Calculated properties

HSE06 run on interstitial oxygen near the interface between Al₂O₃ and Ge(001), 0.5 Å into the Ge from interface 2, the lower (001) face of Ge against Al2O3, bonded to 3 Ge at charge 0, bonded to 1 Al + 2 Ge at charge -2 (remark: one site in one model; one charge is only metastable; includes a wider rearrangement of the stack; the defect moves or rebonds away from this site; not converged with the cell's size; this method missed its lab check; includes rebonding) finished: vertical level above valence band of Ge (charge -1 to 0) = 0.40 eV, relaxation energy after the vertical transition (charge -1 to 0) = 0.47 eV, mass-weighted displacement ΔQ between the charge states (0/-1) = 27.4 amu^½ Å